Simulation summary

| Crystal | Space group | Case | Method | Remark | Result |
|---|---|---|---|---|---|
| monoclinic Ti4PdNi3Si4 | Pm | - | optB86b-vdW | doubtful: it includes the strain energy of another functional's geometry | heat of formation -0.84 eV/atom |
| perovskite Ti3AlN | - | uniaxial strain ∥ [110]: -3% | MACE-MPA-0+D3(BJ) (machine-learned potential) | without LO-TO splitting | top zone-centre optical mode 572 1/cm |
| monoclinic WMo3S4Se4 | Cm | under uniaxial strain of +4.5% in the [001] direction, other dimensions fixed | GFN1-xTB (tight binding) | - | direction-averaged hole mass mh (harmonic mean) 2.007 m₀ |
| Sr2NiMoO6 | Fm-3m | - | DFT-PBEsol | - | total magnetic moment per atom 0.20 μB per atom |